Computed values

Compound & Space group & Case & Theory & Remark & Result \\
\hline
Sr8Fe3N8 & C2/m & (001) surface, ending in Fe over Sr & r²SCAN & - & vacuum work function 2.49 eV \\
CdSiAsP & I212121 & P vacancy & r2SCAN with HSE06 band edges & further charges may be stable & (+3/+1) CTL above the VBM 0.16 eV; (+3/+1) CTL below the CBM 1.69 eV; (+1/0) CTL above the VBM 0.58 eV; (+1/0) CTL below the CBM 1.26 eV; (0/−1) CTL above the VBM 0.80 eV; (0/−1) CTL below the CBM 1.04 eV \\